- C40H24N2Ni2O10 (P-1): r²SCAN+rVV10 shifted to the HSE06 gap static refractive index n(0) 1.73, electronic contribution to the dielectric constant 2.98, n at 589 nm 1.77, Δn (long-wavelength limit) 0.242, optical anisotropy Δn (589 nm) 0.268, Abbe value 22
- LaPd2F11 (I4/mcm): r²SCAN shifted to the HSE06 gap static refractive index n(0) 1.75, electronic contribution to the dielectric constant 3.07, n at 589 nm 1.80, Δn (long-wavelength limit) 0.060, optical anisotropy Δn (589 nm) 0.076, Abbe value 20
- La2SiO4CN2 (P21/c): r²SCAN shifted to the HSE06 gap static refractive index n(0) 1.92, electronic contribution to the dielectric constant 3.67, n at 589 nm 1.95, Δn (long-wavelength limit) 0.165, optical anisotropy Δn (589 nm) 0.180, Abbe value 42
- indium monochloride (Cmcm): r²SCAN+rVV10 shifted to the HSE06 gap static refractive index n(0) 2.53, electronic contribution to the dielectric constant 6.40, n at 589 nm 2.86, Δn (long-wavelength limit) 0.281, optical anisotropy Δn (589 nm) 0.522, direct absorption edge (α = 1 μm⁻¹) 1.84 eV
- tetraindium triselenide (Pnnm): r²SCAN+rVV10 shifted to the HSE06 gap static refractive index n(0) 3.54, electronic contribution to the dielectric constant 12.5, n at 589 nm 4.17, Δn (long-wavelength limit) 0.583, optical anisotropy Δn (589 nm) 0.559, direct absorption edge (α = 1 μm⁻¹) 0.63 eV
- americium(III) arsenate (I41/a): r²SCAN shifted to the HSE06 gap static refractive index n(0) 1.90, electronic contribution to the dielectric constant 3.61, n at 589 nm 1.93, Δn (long-wavelength limit) 0.002, optical anisotropy Δn (589 nm) 0.003, Abbe value 43
- AgBa2P (R3m): r²SCAN+rVV10 shifted to the HSE06 gap static refractive index n(0) 3.06, electronic contribution to the dielectric constant 9.36, n at 589 nm 3.67, Δn (long-wavelength limit) 0.102, optical anisotropy Δn (589 nm) 0.868, direct absorption edge (α = 1 μm⁻¹) 1.46 eV
- C16H13BrN4O4S (P-1): r²SCAN+rVV10 shifted to the HSE06 gap static refractive index n(0) 1.98, electronic contribution to the dielectric constant 3.90, n at 589 nm 2.29, Δn (long-wavelength limit) 0.766, optical anisotropy Δn (589 nm) 1.346, direct absorption edge (α = 1 μm⁻¹) 2.44 eV